With HSE06, we obtain for Be3H4ClF (space group P1) (remark: without LO-TO splitting) an ω_max(Γ) of 2063 cm^-1.